HSE06 predicts that dicalcium cuprate (space group Immm) has a calculated least direct gap of 3.68 eV.

r²SCAN gives HoHg3 (space group P63/mmc) a width of hyperbolic range of 0.00 eV and a mean interband ε2 from 800 to 2500 nm of 50.

r2SCAN+U shifted to the HSE06 gap gives Fe2O12P3Sn (space group R-3c) a calculated onset above band gap of 0.70 eV, an onset of direct absorption at 10 per μm of 1.95 eV, a direct absorption at 589 nm of 18 per μm and an efficiency of an ideal solar cell 0.5 μm thick by direct absorption of 10.1 %.

r2SCAN+rVV10 gives C3H5N5O2 (space group C2/c) a calculated least direct gap of 3.52 eV.